Hf3TiBi2P2 [P3m1], (11-20) surface, 5.6 Å film / r²SCAN (remark: doubtful) / electronic density of states near the Fermi level (within about 0.2 eV) 0.209 states/eV per atom
(010) Ni$_3$RhSi$_2$ surface [Pmc2$_1$, #26], 6.9 Å film / LDA / electronic density of states near the Fermi level (within about 0.2 eV) 0.405 states/eV per atom
AuCu2In4 [C2/m], (100) surface, 10.7 Å film / r2SCAN+SOC (remark: doubtful) / electronic density of states near the Fermi level (within about 0.2 eV) 0.419 states/eV per atom
(100) Hf$_5$CN$_4$ surface [C2/m, #12], 13.9 Å film / HSE06 / electronic density of states near the Fermi level (within about 0.2 eV) 0.208 states/eV per atom
(110) Al$_4$AuSc$_5$ surface [P4/mmm, #123], 9.5 Å film / r2SCAN+SOC / electronic density of states near the Fermi level (within about 0.2 eV) 0.687 states/eV per atom
Au$_3$Sb$_2$, film with its surfaces parallel to the (0001) planes, about 8 Å thick, with Ni for the outermost Au / PBEsol+SOC / electronic density of states near the Fermi level (within about 0.2 eV) 0.713 states/eV per atom
(100) WZr$_2$Si$_2$ surface [P4/mbm, #127], 10.0 Å film / r2SCAN+SOC / electronic density of states near the Fermi level (within about 0.2 eV) 0.713 states/eV per atom
Sn$_3$NiPt$_2$La$_3$, film with its surfaces parallel to the (10$\bar{1}$0) planes, about 13 Å thick (on the ordered crystal's own axes), with Y for the outermost La / HSE06 / electronic density of states near the Fermi level (within about 0.2 eV) 0.393 states/eV per atom
(110) GaZn$_3$Cu surface [Cmcm, #63], 8.1 Å film / r²SCAN / electronic density of states near the Fermi level (within about 0.2 eV) 0.293 states/eV per atom
W$_2$Nb$_5$Ta [I4/mmm, #139] / HISS / electronic density of states near the Fermi level (within about 0.2 eV) 0.921 states/eV per atom
BaSrZnAl [R3m], (11-20) surface, 4.5 Å film / LDA / electronic density of states near the Fermi level (within about 0.2 eV) 1.156 states/eV per atom
(110) Pd$_3$Ta$_2$ surface [I4/mmm, #139], 4.0 Å film / PBEsol / electronic density of states near the Fermi level (within about 0.2 eV) 1.033 states/eV per atom